Calculated properties

When CrMnRuSn (F-43m) is calculated with r2SCAN, the ε_2 at 0.5 eV excluding the intraband (Drude) term is 16, the ε_2 at 0.75 eV excluding the intraband (Drude) term is 18, the ε_2 at 1 eV excluding the intraband (Drude) term is 11, the ε_2 at 1.25 eV excluding the intraband (Drude) term is 11, the ε_2 at 1.5 eV excluding the intraband (Drude) term is 15 and the ε_2 at 2 eV excluding the intraband (Drude) term is 19.
We ran r2SCAN on Nb3Be3Ga2 (Cmcm) and found that its ε_2 at 0.5 eV excluding the intraband (Drude) term is 54, its ε_2 at 0.75 eV excluding the intraband (Drude) term is 40, its ε_2 at 1 eV excluding the intraband (Drude) term is 37, its ε_2 at 1.25 eV excluding the intraband (Drude) term is 30, its ε_2 at 1.5 eV excluding the intraband (Drude) term is 25 and its ε_2 at 2 eV excluding the intraband (Drude) term is 19.
We ran r2SCAN on YRhBN (P4/nmm) and found that its ε_2 at 3 eV excluding the intraband (Drude) term is 10 and its ε_2 at 5 eV excluding the intraband (Drude) term is 6.6.
When La6NiOs2Br3 (C2/m) is calculated with r²SCAN+rVV10, the ε_2 at 3 eV excluding the intraband (Drude) term is 13 and the ε_2 at 5 eV excluding the intraband (Drude) term is 5.1.